Computed values

Within r2SCAN, an O atom (bonded to 1 In and 2 Ga; 2.79 Å from the defect) at interstitial H (charge +1; as a hydroxyl; nearest metals Ga at 2.4 Å, Ga at 2.4 Å, In at 2.8 Å, In at 2.9 Å and Ga at 3.0 Å) in a-In-Ga-O (cation ratio In:Ga = 1:1) (remark: not checked against measurements; a learned potential made the glass; includes a lasting rearrangement of the glass; without the cell's charged background, about 0.2 eV higher per unit of positive charge; with the core hole its sign may differ) is found to have an initial-state O 1s core-level binding energy shift relative to the O average in the defect-free film of -0.20 eV and an initial-state chemical shift of the O 1s XPS binding energy from the same atom's defect-free value of 0.00 eV.
An O atom (bonded to 2 In, 1 Ga and 1 Zn; 2.75 Å from the defect) at interstitial H (charge -1; as H on metal; nearest metals In at 1.8 Å, Zn at 2.0 Å, Ga at 2.7 Å, In at 2.8 Å and Zn at 2.9 Å) in amorphous In-Ga-Zn-O (In:Ga:Zn = 3:1:2) was studied in r2SCAN (remark: not checked against measurements; a learned potential made the glass; usually not the lowest form at this charge; includes a lasting rearrangement of the glass; without the cell's charged background, about 0.2 eV higher per unit of positive charge; with the core hole its sign may differ), where its initial-state O 1s core-level binding energy shift relative to the O average in the defect-free film equals -0.27 eV and its initial-state chemical shift of the O 1s XPS binding energy from the same atom's defect-free value equals -0.09 eV.
Within r2SCAN, an O atom (bonded to 1 In, 1 Ga and 1 Zn; 2.93 Å from the defect) at an O vacancy holding one H (charge +1; as H on metal; the missing O was bonded to 1 In, 1 Ga and 2 Zn; nearest metals In at 2.0 Å, Zn at 2.1 Å, Zn at 2.3 Å, Ga at 2.5 Å and In at 3.6 Å) in amorphous In-Ga-Zn oxide (In:Ga:Zn = 3:2:1) (remark: not checked against measurements; a learned potential made the glass; includes a lasting rearrangement of the glass; without the cell's charged background, about 0.2 eV higher per unit of positive charge; with the core hole its sign may differ) is found to have an initial-state O 1s core-level binding energy shift relative to the O average in the defect-free film of -0.17 eV and an initial-state chemical shift of the O 1s XPS binding energy from the same atom's defect-free value of 0.03 eV.
Within r2SCAN, an O atom (bonded to 3 In; 2.64 Å from the defect) at interstitial H (charge -1; as H on metal; nearest metals Zn at 1.7 Å, In at 1.8 Å, Zn at 2.8 Å, Ga at 3.1 Å and In at 3.2 Å) in amorphous In-Ga-Zn-O (In:Ga:Zn = 3:1:1) (remark: not checked against measurements; a learned potential made the glass; usually not the lowest form at this charge; without the cell's charged background, about 0.2 eV higher per unit of positive charge; with the core hole its sign may differ) is found to have an initial-state O 1s core-level binding energy shift relative to the O average in the defect-free film of -0.34 eV and an initial-state chemical shift of the O 1s XPS binding energy from the same atom's defect-free value of -0.39 eV.
An O atom (bonded to 2 In and 2 Zn; 2.59 Å from the defect) at an O vacancy holding one H (charge -1; as H on metal; the missing O was bonded to 1 Ga and 3 Zn; nearest metals Ga at 1.8 Å, Zn at 2.0 Å, Zn at 2.0 Å, Zn at 2.6 Å and In at 3.3 Å) in amorphous In-Ga-Zn-O (In:Ga:Zn = 1:3:6) was studied in r2SCAN (remark: not checked against measurements; a learned potential made the glass; it may ionize in a larger cell; metals trap two of the electrons, and in HSE06 such forms are almost never as stable as charge +1; without the cell's charged background, about 0.2 eV higher per unit of positive charge; with the core hole its sign may differ), where its initial-state O 1s core-level binding energy shift relative to the O average in the defect-free film equals -0.36 eV and its initial-state chemical shift of the O 1s XPS binding energy from the same atom's defect-free value equals -0.28 eV.
An O atom (bonded to 4 Zn; 2.83 Å from the defect) at an O vacancy with one H 4.0 Å away (charge -1; as H on metal; the missing O was bonded to 4 Zn; the metals nearest to the vacant site are In at 1.9 Å, Zn at 2.0 Å, Zn at 2.0 Å, Zn at 2.0 Å and In at 3.2 Å) in a-In-Zn-O (cation ratio In:Zn = 1:5) was studied in r2SCAN (remark: not checked against measurements; a learned potential made the glass; it may ionize in a larger cell; metals trap two of the electrons, and in HSE06 such forms are almost never as stable as charge +1; without the cell's charged background, about 0.2 eV higher per unit of positive charge; with the core hole its sign may differ), where its initial-state O 1s core-level binding energy shift relative to the O average in the defect-free film equals 0.04 eV and its initial-state chemical shift of the O 1s XPS binding energy from the same atom's defect-free value equals -0.03 eV.
An O atom (bonded to 2 Ga and 1 Zn; 2.93 Å from the defect) at interstitial H (charge -1; as H on metal; nearest metals Zn at 1.7 Å, Ga at 1.7 Å, Zn at 2.5 Å, Ga at 2.9 Å and Ga at 3.1 Å) in a-Ga-Zn-O (cation ratio Ga:Zn = 5:1) was studied in r2SCAN (remark: not checked against measurements; a learned potential made the glass; usually not the lowest form at this charge; without the cell's charged background, about 0.2 eV higher per unit of positive charge; with the core hole its sign may differ), where its initial-state O 1s core-level binding energy shift relative to the O average in the defect-free film equals -0.14 eV and its initial-state chemical shift of the O 1s XPS binding energy from the same atom's defect-free value equals -0.01 eV.
An O atom (bonded to 1 In and 2 Ga; to 2 In and 2 Ga without the defect; 2.60 Å from the defect) at an O vacancy (charge +2; the missing O was bonded to 3 In and 1 Ga; nearest metals In at 2.1 Å, In at 2.2 Å, In at 2.6 Å, Ga at 2.6 Å and In at 3.6 Å) in a-In-Ga-O (cation ratio In:Ga = 3:1) was studied in r2SCAN (remark: not checked against measurements; a learned potential made the glass; without the cell's charged background, about 0.2 eV higher per unit of positive charge; with the core hole its sign may differ), where its initial-state O 1s core-level binding energy shift relative to the O average in the defect-free film equals 0.06 eV and its initial-state chemical shift of the O 1s XPS binding energy from the same atom's defect-free value equals 0.17 eV.
Within r2SCAN, an O atom (bonded to 3 In; 3.21 Å from the defect) at an O vacancy holding one H (charge +1; as H on metal; the missing O was bonded to 4 In; nearest metals In at 2.1 Å, In at 2.1 Å, In at 2.4 Å, In at 2.5 Å and In at 3.5 Å) in amorphous In2O3 (remark: not checked against measurements; a learned potential made the glass; without the cell's charged background, about 0.2 eV higher per unit of positive charge; with the core hole its sign may differ) is found to have an initial-state O 1s core-level binding energy shift relative to the O average in the defect-free film of 0.29 eV and an initial-state chemical shift of the O 1s XPS binding energy from the same atom's defect-free value of 0.07 eV.
An O atom (bonded to 3 Ga; 2.91 Å from the defect) at interstitial H (charge -1; as a hydroxyl; nearest metals Ga at 2.4 Å, Ga at 2.6 Å, Ga at 2.8 Å, Ga at 2.8 Å and Ga at 2.9 Å) in Ga2O3 with an amorphous structure was studied in r2SCAN (remark: not checked against measurements; a learned potential made the glass; metals trap two of the electrons; without the cell's charged background, about 0.2 eV higher per unit of positive charge; with the core hole its sign may differ), where its initial-state O 1s core-level binding energy shift relative to the O average in the defect-free film equals 0.07 eV and its initial-state chemical shift of the O 1s XPS binding energy from the same atom's defect-free value equals -0.31 eV.
Within r2SCAN, an O atom (bonded to 1 Ga and 2 Zn; 3.18 Å from the defect) at an O vacancy holding two H (charge +2; as one H on metal and a hydroxyl; the missing O was bonded to 2 Ga and 1 Zn; nearest metals Zn at 1.7 Å, Ga at 1.8 Å, Ga at 3.1 Å, Ga at 3.3 Å and Ga at 3.3 Å) in a-Ga-Zn-O (cation ratio Ga:Zn = 2:1) (remark: not checked against measurements; a learned potential made the glass; includes a lasting rearrangement of the glass; without the cell's charged background, about 0.2 eV higher per unit of positive charge; with the core hole its sign may differ) is found to have an initial-state O 1s core-level binding energy shift relative to the O average in the defect-free film of -0.62 eV and an initial-state chemical shift of the O 1s XPS binding energy from the same atom's defect-free value of 0.02 eV.
An O atom (bonded to 1 In, 1 Ga and 2 Zn; 2.96 Å from the defect) at an O vacancy holding two H (charge 0; as two H on metals; the missing O was bonded to 3 Ga; nearest metals Ga at 2.1 Å, Ga at 2.3 Å, Ga at 2.9 Å, Zn at 3.0 Å and Ga at 3.2 Å) in amorphous In-Ga-Zn-O (In:Ga:Zn = 1:4:1) was studied in r2SCAN (remark: not checked against measurements; a learned potential made the glass; includes a lasting rearrangement of the glass; with the core hole its sign may differ), where its initial-state O 1s core-level binding energy shift relative to the O average in the defect-free film equals 0.01 eV and its initial-state chemical shift of the O 1s XPS binding energy from the same atom's defect-free value equals -0.12 eV.